First-principles data

MoHf4C3N2 (space group #166) by DFT-r2SCAN => colour CIELAB (L*) 70, colour CIELAB (a*) 15, colour CIELAB (b*) 11, colour CIELAB (C*) 18